DFT results

## rubidium scandium mercury bromide RbScHgBr6 (space group P312), (11-20) slab, 7.1 Å thick film
r2SCAN results
ionization potential: 7.31 eV